First-principles data

Ti-site co-substituted α-PbO2-type TiO2 (1 Ba + 2 Ta, 8-f.u. cell), minimum-energy configuration among those examined, symmetry P1, at zero applied stress by r2SCAN+rVV10 (remark: not checked against measurements; the α-PbO2-type cell is partly reconstructed; the α-PbO2-type cell's phonons weren't tested) => shortest lattice parameter 5.036 Å, intermediate unit-cell length 5.280 Å, maximum cell edge length, max(a, b, c) 5.602 Å, formula-unit volume 36.64 Å3, maximum atomic offset with respect to the ideal structure 0.97 Å
α-PbO2-type polymorph of TiO2 with 1 substitutional Be (Ti site) and 1 O vacancy per 12 TiO2 units, minimum-energy configuration among those examined, symmetry P1, at zero applied stress by r2SCAN+rVV10 (remark: not checked against measurements; the α-PbO2-type cell's phonons weren't tested) => shortest lattice parameter 4.530 Å, intermediate unit-cell length 4.896 Å, maximum cell edge length, max(a, b, c) 5.480 Å, formula-unit volume 30.38 Å3, maximum atomic offset with respect to the ideal structure 0.87 Å
α-PbO2-type TiO2 with 1 Ca for Ti and 1 O vacancy in 8 formula units, lowest arrangement found, stress-free, space group P1 by r2SCAN+rVV10 (remark: not checked against measurements; the α-PbO2-type cell is partly reconstructed; the α-PbO2-type cell's phonons weren't tested) => shortest lattice parameter 4.671 Å, intermediate unit-cell length 5.029 Å, maximum cell edge length, max(a, b, c) 5.355 Å, formula-unit volume 31.25 Å3, maximum atomic offset with respect to the ideal structure 1.03 Å
baddeleyite-type TiO2 with 4 Zr for Ti in 8 formula units, one special quasirandom structure, stress-free, space group P1 by r2SCAN+rVV10 (remark: not checked against measurements; functionals give different forms of the baddeleyite-type cell; the baddeleyite-type cell's phonons weren't tested) => shortest lattice parameter 4.910 Å, intermediate unit-cell length 4.997 Å, maximum cell edge length, max(a, b, c) 5.371 Å, formula-unit volume 32.79 Å3, maximum atomic offset with respect to the ideal structure 0.52 Å
defect-pyrochlore SrGeO3, stress-free, space group Fd-3m by r2SCAN+rVV10 (remark: not checked against measurements; the defect-pyrochlore cell's phonons weren't tested) => shortest lattice parameter 10.007 Å, intermediate unit-cell length 10.007 Å, maximum cell edge length, max(a, b, c) 10.007 Å, formula-unit volume 62.62 Å3, maximum atomic offset with respect to the ideal structure 0.09 Å
anatase-type TiO2 with Ti-site co-doping by 2 In and 2 Sb per 8 formula units, minimum-energy configuration among those examined, symmetry P2221, at zero applied stress by r2SCAN+rVV10 (remark: not checked against measurements) => shortest lattice parameter 3.868 Å, intermediate unit-cell length 3.868 Å, maximum cell edge length, max(a, b, c) 10.062 Å, formula-unit volume 37.63 Å3, maximum atomic offset with respect to the ideal structure 0.18 Å
TiO2 in the anatase structure with Ti-site substitution of 4 Te per 8 f.u., one special quasirandom structure, stress-free, space group P1 by r2SCAN+rVV10 (remark: not checked against measurements; the anatase cell is partly reconstructed; functionals give different forms of the anatase cell) => shortest lattice parameter 3.632 Å, intermediate unit-cell length 3.938 Å, maximum cell edge length, max(a, b, c) 11.572 Å, formula-unit volume 40.89 Å3, maximum atomic offset with respect to the ideal structure 1.63 Å
4H hexagonal PrAlO3, stress-free, space group P31c by r2SCAN+rVV10 (remark: not checked against measurements; the 4H hexagonal cell's phonons weren't tested) => shortest lattice parameter 5.352 Å, intermediate unit-cell length 5.352 Å, maximum cell edge length, max(a, b, c) 8.816 Å, formula-unit volume 54.67 Å3, maximum atomic offset with respect to the ideal structure 0.25 Å
IL-type (ilmenite) KTaO3, space group R-3, zero stress by r2SCAN+rVV10 (remark: not checked against measurements; the ilmenite-type cell's phonons weren't tested) => shortest lattice parameter 5.428 Å, intermediate unit-cell length 5.428 Å, maximum cell edge length, max(a, b, c) 17.615 Å, formula-unit volume 74.91 Å3, maximum atomic offset with respect to the ideal structure 0.26 Å